* CdMn2SnO6 (space group R3): r2SCAN net magnetization 0.80 Bohr magnetons per atom
* Al3Ru2 (space group No. 139): r²SCAN-L DOS within ~0.2 eV of E_F 0.267 states/eV per atom
* TiHfN2O (space group No. 107): PBEsol cell volume per atom 15.5 Å³ per atom
* BaSrZn2In2 (space group P-3m1): r2SCAN DOS within ~0.2 eV of E_F 0.422 states/eV per atom
* Al2CO (space group No. 166), (11-20)-plane biaxial strain: +2%: vdW-DF cell volume per atom 10.7 Å³ per atom
* ZnAu2SiTe4 (space group No. 121): MGGAC electron effective mass 0.09 m_e
* cubic perovskite FeBaO3, (111)-plane biaxial strain: +2.4%: PBEsol+DMFT maximum PM-phase persistent d-shell moment 3.860 Bohr magnetons, maximum instantaneous local moment of a d shell 4.009 Bohr magnetons
* NaCaLaBr6 (space group P3): PBEsol G_VRH 15.07 GPa, modulus of elasticity (Hill average) 39.58 GPa, C11 51.31 GPa, C12 22.90 GPa, C13 30.18 GPa
* MgCdSSe (space group P3m1), at 8 GPa: r2SCAN lowest optical-branch frequency at the BZ center (negative for an imaginary mode) 35.29 1/cm
* ordered Sr0.5Ca0.5YAu2Zn2 (space group No. 12), (001)-plane biaxial strain: +2.4%: HSE06 E_strained − E_unstrained 7.429 meV atom⁻¹, mean in-plane stress (negative in compression) 2.138 GPa
* Sr2Ag (space group Pnnm), at 2 GPa: AM05 cell volume per atom 37.6 Å³ per atom
* GeAs2 (space group No. 205), in the SiAs2 lattice: r2SCAN DOS within ~0.4 eV of E_F 0.246 states/eV per atom